First-principles data

Formula & Space group & System & Functional & Result \\
\hline
rhombohedral LaAgO2 (lanthanum silver oxide) & R-3m & Hf dopant on a La site (HfLa), 1 of 7 replaced & PET-OMat-S (machine-learned potential) & substitution energy E_sub -0.3 eV \\
WC-type NW & - & neutral vacancy on the W sublattice (VW), 36-site supercell & DFT (PBEsol) & mean outward displacement of first-shell atoms from the defect site 0.042 Å; maximum host-atom displacement 0.145 Å \\